Calculated properties

TiV2O6 in P42/mnm was studied in r2SCAN+U, where its density equals 4.52 g/cm³ and its energy above competing phases equals 19 meV/atom.
Within r2SCAN+rVV10, a (11-20)-oriented Ag3Au3Ge10P12 surface in R3m is found to have a surface energy of 1.09 J/m2.